Computed values

[r²SCAN] CsPb (I41/acd): electron effective mass = 0.39 m_e
[r²SCAN] MgCd2TeO6 (P21/c): electron effective mass = 0.27 m_e
[r2SCAN+rVV10] orthorhombic MgLuRbS3 (Cmcm): electron effective mass = 0.60 m_e
[r2SCAN+rVV10] triclinic C9H18Cl4N3O2P3 (P-1): electron effective mass = 4.80 m_e
[r²SCAN] triclinic Cs2B4O5(OH)4·H2O (P-1): electron effective mass = 0.57 m_e
[r2SCAN+rVV10] SbNS2F6 (C2/m): electron effective mass = 3.30 m_e
[r2SCAN+rVV10] Rb3BiCl6 (P21/c): electron effective mass = 2.40 m_e
[r2SCAN+rVV10] rhombohedral SnIn2MgBr6 (R3): electron effective mass = 0.62 m_e
[r²SCAN] cubic In6PtGe2O9 (Fm-3m): electron effective mass = 0.24 m_e
[r2SCAN+rVV10] CsPBr3 (P-1): electron effective mass = 1.10 m_e
[r2SCAN+U] triclinic Co3TeO8 (P1): electron effective mass = 6.20 m_e
[r2SCAN+rVV10] rhombohedral Ag3Rb2CsP2 (R-3m): electron effective mass = 0.36 m_e